First-principles data

With optB88-vdW//rev-vdW-DF2, we obtain for the reaction Ir(C2H4)2(acac)(g) + 47/2 H2O2(g) → Ir(s) + 9 CO2(g) + 31 H2O(g) (acac: acetylacetonate) (remark: this method missed its lab check, putting depositions too far uphill) a ΔE_elec of reaction of -73.19 eV, a thermodynamic driving force as ΔG of reaction at 200 °C, each gas at 1 bar of -83.71 eV, a thermodynamic driving force as ΔG of reaction at 300 °C, each gas at 1 bar of -85.78 eV and a thermodynamic driving force as ΔG of reaction at 400 °C, each gas at 1 bar of -87.80 eV.

With r²SCAN+rVV10//rev-vdW-DF2, we obtain for the reaction 1/2 [Al(CH3)2Cl]2(g) + 1/3 [CuCl]3(g) → Cu(s) + Al(CH3)Cl2(g) + CH3(g) (remark: this method missed its lab check, putting depositions too far uphill) a ΔE_elec of reaction of 0.95 eV, a thermodynamic driving force as ΔG of reaction at 200 °C, each gas at 1 bar of 0.00 eV, a thermodynamic driving force as ΔG of reaction at 300 °C, each gas at 1 bar of -0.17 eV and a thermodynamic driving force as ΔG of reaction at 400 °C, each gas at 1 bar of -0.34 eV.

With RPBE//rev-vdW-DF2, we obtain for the reaction 1/2 [Sc(N(CH3)2)3]2(g) + 3 AlH3(N(CH3)3)(g) → Al3Sc(s) + 3 N(CH3)3(g) + 3 HCN(g) + 6 H2(g) + 3 CH4(g) (remark: this method missed its lab check, putting depositions too far uphill) a ΔE_elec of reaction of 2.01 eV, a thermodynamic driving force as ΔG of reaction at 200 °C, each gas at 1 bar of -6.12 eV, a thermodynamic driving force as ΔG of reaction at 300 °C, each gas at 1 bar of -7.61 eV and a thermodynamic driving force as ΔG of reaction at 400 °C, each gas at 1 bar of -9.12 eV.

Calculations on the reaction MoOF4(g) + 3 CO(g) → Mo(s) + 2 CF2O(g) + CO2(g) with rev-vdW-DF2 (remark: this method missed its lab check, putting depositions too far uphill) yield a ΔE_elec of reaction of 0.50 eV, a thermodynamic driving force as ΔG of reaction at 200 °C, each gas at 1 bar of 1.58 eV, a thermodynamic driving force as ΔG of reaction at 300 °C, each gas at 1 bar of 1.77 eV and a thermodynamic driving force as ΔG of reaction at 400 °C, each gas at 1 bar of 1.96 eV.

Calculations on the reaction RhCp(CO)2(g) → Rh(s) + 5/2 C2H2(g) + 2 CO(g) with optB88-vdW//rev-vdW-DF2 (remark: this method missed its lab check, putting depositions too far uphill) yield a ΔE_elec of reaction of 6.37 eV, a thermodynamic driving force as ΔG of reaction at 200 °C, each gas at 1 bar of 3.45 eV, a thermodynamic driving force as ΔG of reaction at 300 °C, each gas at 1 bar of 2.91 eV and a thermodynamic driving force as ΔG of reaction at 400 °C, each gas at 1 bar of 2.36 eV.

With r²SCAN+rVV10//rev-vdW-DF2, we obtain for the reaction Ru(PhEt)(chd)(g) + 8 NH3(g) → Ru(s) + C6H6(g) + 8 HCN(g) + 14 H2(g) (PhEt: ethylbenzene, chd: 1,3-cyclohexadiene) (remark: this method missed its lab check, putting depositions too far uphill) a ΔE_elec of reaction of 19.28 eV, a thermodynamic driving force as ΔG of reaction at 200 °C, each gas at 1 bar of 6.97 eV, a thermodynamic driving force as ΔG of reaction at 300 °C, each gas at 1 bar of 5.08 eV and a thermodynamic driving force as ΔG of reaction at 400 °C, each gas at 1 bar of 3.16 eV.

With optB88-vdW//rev-vdW-DF2, we obtain for the reaction 2 Co(EtCp)2(g) + 9/2 [Al(N(CH3)2)3]2(g) + 49/2 H2(g) → Co2Al9(s) + 27 CH3NCH2(g) + 28 CH4(g) (remark: this method missed its lab check, putting depositions too far uphill) a ΔE_elec of reaction of 16.97 eV, a thermodynamic driving force as ΔG of reaction at 200 °C, each gas at 1 bar of -4.09 eV, a thermodynamic driving force as ΔG of reaction at 300 °C, each gas at 1 bar of -8.57 eV and a thermodynamic driving force as ΔG of reaction at 400 °C, each gas at 1 bar of -12.93 eV.

With optB88-vdW//rev-vdW-DF2, we obtain for the reaction Ni(iPr-amd)2(g) → Ni(s) + 2 CH3CH(CH3)NC(CH3)NC(CH3)CH3(g) + H2(g) (iPr-amd: N,N'-diisopropylacetamidinate) (remark: this method missed its lab check, putting depositions too far uphill) a ΔE_elec of reaction of 0.88 eV, a thermodynamic driving force as ΔG of reaction at 200 °C, each gas at 1 bar of -1.14 eV, a thermodynamic driving force as ΔG of reaction at 300 °C, each gas at 1 bar of -1.49 eV and a thermodynamic driving force as ΔG of reaction at 400 °C, each gas at 1 bar of -1.84 eV.

Calculations on the reaction 3 Ni2Si(s) + Si3H8(g) → 6 NiSi(s) + 4 H2(g) with RPBE//rev-vdW-DF2 (remark: not checked against measurements) yield a ΔE_elec of reaction of -1.15 eV, a thermodynamic driving force as ΔG of reaction at 200 °C, each gas at 1 bar of -2.53 eV, a thermodynamic driving force as ΔG of reaction at 300 °C, each gas at 1 bar of -2.77 eV and a thermodynamic driving force as ΔG of reaction at 400 °C, each gas at 1 bar of -3.03 eV.

Calculations on the reaction Co(Me-amd)2(g) + Al(CH3)3(g) → CoAl(s) + 2 CH3CN(g) + 5/2 C2H4(g) + 2 HCN(g) + 9/2 H2(g) (Me-amd: N,N'-dimethylacetamidinate) with r²SCAN+rVV10//rev-vdW-DF2 (remark: this method missed its lab check, putting depositions too far uphill) yield a ΔE_elec of reaction of 6.29 eV, a thermodynamic driving force as ΔG of reaction at 200 °C, each gas at 1 bar of -0.44 eV, a thermodynamic driving force as ΔG of reaction at 300 °C, each gas at 1 bar of -1.59 eV and a thermodynamic driving force as ΔG of reaction at 400 °C, each gas at 1 bar of -2.74 eV.

With optB88-vdW//rev-vdW-DF2, we obtain for the reaction Co(acac)3(g) + 2 SiH2I2(g) → CoSi2(s) + 2 CH3CCH(g) + 3 CH2CO(g) + 3 CO(g) + 7/2 H2(g) + 4 HI(g) (acac: acetylacetonate) (remark: this method missed its lab check, putting depositions too far uphill) a ΔE_elec of reaction of 14.72 eV, a thermodynamic driving force as ΔG of reaction at 200 °C, each gas at 1 bar of 4.10 eV, a thermodynamic driving force as ΔG of reaction at 300 °C, each gas at 1 bar of 2.23 eV and a thermodynamic driving force as ΔG of reaction at 400 °C, each gas at 1 bar of 0.36 eV.

Calculations on the reaction 2 Ni(PF3)4(g) + SiCl4(g) + 2 H2(g) → Ni2Si(s) + 8 PF3(g) + 4 HCl(g) with RPBE//rev-vdW-DF2 (remark: this method missed its lab check, putting depositions too far uphill) yield a ΔE_elec of reaction of 4.10 eV, a thermodynamic driving force as ΔG of reaction at 200 °C, each gas at 1 bar of -1.72 eV, a thermodynamic driving force as ΔG of reaction at 300 °C, each gas at 1 bar of -2.83 eV and a thermodynamic driving force as ΔG of reaction at 400 °C, each gas at 1 bar of -3.91 eV.

With RPBE//rev-vdW-DF2, we obtain for the reaction 4 CoAl(s) + Co(Me-amd)2(g) → 4 AlN(s) + 5 Co(s) + 7/2 C(s) + 9/2 CH4(g) (Me-amd: N,N'-dimethylacetamidinate) (remark: this method missed its lab check, putting depositions too far uphill) a ΔE_elec of reaction of -9.75 eV, a thermodynamic driving force as ΔG of reaction at 200 °C, each gas at 1 bar of -11.52 eV, a thermodynamic driving force as ΔG of reaction at 300 °C, each gas at 1 bar of -11.81 eV and a thermodynamic driving force as ΔG of reaction at 400 °C, each gas at 1 bar of -12.09 eV.

Calculations on the reaction Co(acac)3(g) + 1/3 Si3H8(g) → CoSi(s) + 9/4 CH3CHCHC(CH3)O(g) + 15/4 CO(g) + 17/6 H2(g) (acac: acetylacetonate) with r²SCAN+rVV10//rev-vdW-DF2 (remark: this method missed its lab check, putting depositions too far uphill) yield a ΔE_elec of reaction of 6.25 eV, a thermodynamic driving force as ΔG of reaction at 200 °C, each gas at 1 bar of -0.03 eV, a thermodynamic driving force as ΔG of reaction at 300 °C, each gas at 1 bar of -1.17 eV and a thermodynamic driving force as ΔG of reaction at 400 °C, each gas at 1 bar of -2.31 eV.

With RPBE//rev-vdW-DF2, we obtain for the reaction RuCp2(g) + AlH3(N(CH3)3)(g) → RuAl(s) + 2 CpH(g) + N(CH3)3(g) + 1/2 H2(g) (remark: this method missed its lab check, putting depositions too far uphill) a ΔE_elec of reaction of -1.47 eV, a thermodynamic driving force as ΔG of reaction at 200 °C, each gas at 1 bar of -2.53 eV, a thermodynamic driving force as ΔG of reaction at 300 °C, each gas at 1 bar of -2.77 eV and a thermodynamic driving force as ΔG of reaction at 400 °C, each gas at 1 bar of -2.99 eV.

With r²SCAN+rVV10//rev-vdW-DF2, we obtain for the reaction MoOCl4(g) + 5/2 Si2H6(g) → MoSi2(s) + 2 SiCl2(g) + SiO(g) + 15/2 H2(g) (remark: this method missed its lab check, putting depositions too far uphill) a ΔE_elec of reaction of 0.46 eV, a thermodynamic driving force as ΔG of reaction at 200 °C, each gas at 1 bar of -3.83 eV, a thermodynamic driving force as ΔG of reaction at 300 °C, each gas at 1 bar of -4.63 eV and a thermodynamic driving force as ΔG of reaction at 400 °C, each gas at 1 bar of -5.44 eV.

With rev-vdW-DF2, we obtain for the reaction TiCpCl3(g) + 4 Al(CH3)3(g) → Al3Ti(s) + AlCl3(g) + 17/5 CpH(g) + 103/10 H2(g) (remark: this method missed its lab check, putting depositions too far uphill) a ΔE_elec of reaction of 6.60 eV, a thermodynamic driving force as ΔG of reaction at 200 °C, each gas at 1 bar of 0.88 eV, a thermodynamic driving force as ΔG of reaction at 300 °C, each gas at 1 bar of 0.03 eV and a thermodynamic driving force as ΔG of reaction at 400 °C, each gas at 1 bar of -0.84 eV.

With RPBE//rev-vdW-DF2, we obtain for the reaction Pt(CH3)3Cp(g) + 2 SiH3Cl(g) → PtSi(s) + CpH(g) + SiCl2(g) + 3/2 C2H4(g) + 4 H2(g) (remark: this method missed its lab check, putting depositions too far uphill) a ΔE_elec of reaction of 0.05 eV, a thermodynamic driving force as ΔG of reaction at 200 °C, each gas at 1 bar of -2.98 eV, a thermodynamic driving force as ΔG of reaction at 300 °C, each gas at 1 bar of -3.52 eV and a thermodynamic driving force as ΔG of reaction at 400 °C, each gas at 1 bar of -4.06 eV.

With RPBE//rev-vdW-DF2, we obtain for the reaction TaBr5(g) + 9/2 SiH4(g) → TaSi2(s) + 5/2 SiBr2(g) + 9 H2(g) (remark: this method missed its lab check, putting depositions too far uphill) a ΔE_elec of reaction of 2.03 eV, a thermodynamic driving force as ΔG of reaction at 200 °C, each gas at 1 bar of -1.78 eV, a thermodynamic driving force as ΔG of reaction at 300 °C, each gas at 1 bar of -2.49 eV and a thermodynamic driving force as ΔG of reaction at 400 °C, each gas at 1 bar of -3.22 eV.

Calculations on the reaction WCl5(g) + 9/2 SiH2Cl2(g) → WSi2(s) + 5/2 SiCl2(g) + 9 HCl(g) with optB88-vdW//rev-vdW-DF2 (remark: this method missed its lab check, putting depositions too far uphill) yield a ΔE_elec of reaction of 6.92 eV, a thermodynamic driving force as ΔG of reaction at 200 °C, each gas at 1 bar of 2.94 eV, a thermodynamic driving force as ΔG of reaction at 300 °C, each gas at 1 bar of 2.17 eV and a thermodynamic driving force as ΔG of reaction at 400 °C, each gas at 1 bar of 1.40 eV.

Calculations on the reaction Ti(N(CH3)2)4(g) + Si2H6(g) → TiSi2(s) + 4 CH3NCH2(g) + 5 H2(g) with optB88-vdW//rev-vdW-DF2 (remark: this method missed its lab check, putting depositions too far uphill) yield a ΔE_elec of reaction of 4.91 eV, a thermodynamic driving force as ΔG of reaction at 200 °C, each gas at 1 bar of -0.13 eV, a thermodynamic driving force as ΔG of reaction at 300 °C, each gas at 1 bar of -1.02 eV and a thermodynamic driving force as ΔG of reaction at 400 °C, each gas at 1 bar of -1.91 eV.

With rev-vdW-DF2, we obtain for the reaction [RuCl2(CO)3]2(g) + 8 SiHCl3(g) → Ru2Si3(s) + 5 SiCl4(g) + 6 CO(g) + 8 HCl(g) (remark: this method missed its lab check, putting depositions too far uphill) a ΔE_elec of reaction of 6.30 eV, a thermodynamic driving force as ΔG of reaction at 200 °C, each gas at 1 bar of -0.41 eV, a thermodynamic driving force as ΔG of reaction at 300 °C, each gas at 1 bar of -1.69 eV and a thermodynamic driving force as ΔG of reaction at 400 °C, each gas at 1 bar of -2.95 eV.

Calculations on the reaction 9/2 Mo3Si(s) + Mo(PF3)6(g) → 17/4 Mo3P(s) + 7/4 MoP(s) + 9/2 SiF4(g) with rev-vdW-DF2 (remark: this method missed its lab check, putting depositions too far uphill) yield a ΔE_elec of reaction of -14.88 eV, a thermodynamic driving force as ΔG of reaction at 200 °C, each gas at 1 bar of -17.51 eV, a thermodynamic driving force as ΔG of reaction at 300 °C, each gas at 1 bar of -18.01 eV and a thermodynamic driving force as ΔG of reaction at 400 °C, each gas at 1 bar of -18.50 eV.

Calculations on the reaction Rh(s) + RhF6(g) → 2 RhF3(s) with RPBE//rev-vdW-DF2 (remark: this method missed its lab check, putting depositions too far uphill) yield a ΔE_elec of reaction of -2.43 eV, a thermodynamic driving force as ΔG of reaction at 200 °C, each gas at 1 bar of -1.28 eV, a thermodynamic driving force as ΔG of reaction at 300 °C, each gas at 1 bar of -1.06 eV and a thermodynamic driving force as ΔG of reaction at 400 °C, each gas at 1 bar of -0.84 eV.

Calculations on the reaction 1/2 Ir(s) + H2O2(g) → 1/2 IrO2(s) + H2O(g) with rev-vdW-DF2 (remark: not checked against measurements) yield a ΔE_elec of reaction of -2.42 eV, a thermodynamic driving force as ΔG of reaction at 200 °C, each gas at 1 bar of -2.28 eV, a thermodynamic driving force as ΔG of reaction at 300 °C, each gas at 1 bar of -2.25 eV and a thermodynamic driving force as ΔG of reaction at 400 °C, each gas at 1 bar of -2.22 eV.

With RPBE//rev-vdW-DF2, we obtain for the reaction TaF5(g) + H2(g) + NH3(g) → TaN(s) + 5 HF(g) (remark: this method missed its lab check, putting depositions too far uphill) a ΔE_elec of reaction of 4.09 eV, a thermodynamic driving force as ΔG of reaction at 200 °C, each gas at 1 bar of 2.96 eV, a thermodynamic driving force as ΔG of reaction at 300 °C, each gas at 1 bar of 2.72 eV and a thermodynamic driving force as ΔG of reaction at 400 °C, each gas at 1 bar of 2.48 eV.

With r²SCAN+rVV10//rev-vdW-DF2, we obtain for the reaction 1/2 [RhCl(CO)2]2(g) + 4 SiH2Cl2(g) → RhSi(s) + 3 SiHCl3(g) + 2 CO(g) + 5/2 H2(g) (remark: this method missed its lab check, putting depositions too far uphill) a ΔE_elec of reaction of -1.08 eV, a thermodynamic driving force as ΔG of reaction at 200 °C, each gas at 1 bar of -2.87 eV, a thermodynamic driving force as ΔG of reaction at 300 °C, each gas at 1 bar of -3.20 eV and a thermodynamic driving force as ΔG of reaction at 400 °C, each gas at 1 bar of -3.52 eV.

Calculations on the reaction 7/3 Al(CH3)3(g) + TiF4(g) → TiAl(s) + 4/3 AlF3(g) + 7/2 C2H6(g) with rev-vdW-DF2 (remark: this method missed its lab check, putting depositions too far uphill) yield a ΔE_elec of reaction of -2.28 eV, a thermodynamic driving force as ΔG of reaction at 200 °C, each gas at 1 bar of -2.14 eV, a thermodynamic driving force as ΔG of reaction at 300 °C, each gas at 1 bar of -2.16 eV and a thermodynamic driving force as ΔG of reaction at 400 °C, each gas at 1 bar of -2.17 eV.